First-principles data

1. rhombohedral ordered LiTa0.5Nb0.5O3 in R-3, +1.5% isotropic strain within the (0001) plane: DFT (PBE) calculated minimum vertical band gap 3.021 eV
2. triclinic ordered Na0.5Li0.5CuO2 in P-1: DFT (PBE) (remark: without LO-TO splitting) highest phonon wavenumber at q = 0 (without LO–TO splitting) 630 cm-1
3. tetragonal MnFe2Pt9 in P4/mmm: DFT (PBEsol) net magnetization 1.07 μB per atom
4. Ag5Cl4Br in C2/m: DFT (PBEsol) E_f -0.41 eV per atom
5. GaBi in P4/mmm: PET-MAD-S 1.6 (machine-learned potential) average volume per atom 26.1 Å³/atom
6. trigonal Cd5ZnO6 in P-3m1, +4.5% isotropic strain within the (0001) plane: DFT (PBEsol) (0001) out-of-plane strain -4.820 %
7. orthorhombic SrBiO2I in Cmcm, +1% isotropic strain within the (010) plane: DFT (PBEsol) (remark: without LO-TO splitting) highest phonon wavenumber at q = 0 (without LO–TO splitting) 514 cm-1
8. tetragonal B3P2As in I-4m2: DFT (PBEsol) lowest ω_opt(Γ) (< 0 if imaginary) 208.7 cm-1